Nb2Co7 (C2/m) by MACE-MPA-0 (machine-learned potential) → lowest zone-center optical phonon frequency (negative if imaginary) 83.94 1/cm
Ge3Si3N8 (R3), -1.5% uniaxial strain along [0001] by GW (G₀W₀@r2SCAN) → calculated lowest direct bandgap 5.263 eV
MgGaInSe2STe (P1) by SG4 (remark: doubtful: it includes the strain energy of another functional's geometry) → E$_f$ -0.63 eV/atom
BaPtTeO$_6$ (#149) by PBEsol (remark: without LO-TO splitting) → ω$_{max}$(Γ) 651 1/cm
LaLuO$_3$ (#156), -0.75% uniaxial strain along [11-20] by PBEsol → lowest zone-center optical phonon frequency (negative if imaginary) 99.04 1/cm, orientationally averaged electronic relative permittivity ε$_r$,∞ 4.778, polarization-averaged long-wavelength refractive index 2.186
MoAl5 (R32) by MACE-MPA-0 (machine-learned potential) → B$_0$ 142 GPa
Mo$_2$CuAl$_2$Ga (#139) by PET-OMat-S (machine-learned potential) → E$_f$ -0.01 eV/atom
BaSrH2Br4 (P1), P1 order with 67% unlike pairs by HSE06 → E$_f$ -1.81 eV/atom
Hf$_4$ZrS$_8$Te$_2$ (#12), at 2 GPa by rev-vdW-DF2 → average volume per atom 22.9 Å³/atom
WMn2Al (P4/mmm) by LDA → D(E) averaged from about 0.2 eV below to about 0.2 eV above E$_F$ 1.017 states/eV per atom, avg. Fermi velocity v$_F$ 2.240 10⁵ m/s, maximum spin magnetic moment on a single atom 0.000 Bohr magnetons
Ca$_2$ScO$_3$F (#129) by SevenNet-l3i5 (machine-learned potential) → E$_f$ -3.27 eV/atom
MnFe2Co4Ni2 (P3m1) by PET-OMat-S (machine-learned potential) (remark: without LO-TO splitting) → ω$_{max}$(Γ) 277 1/cm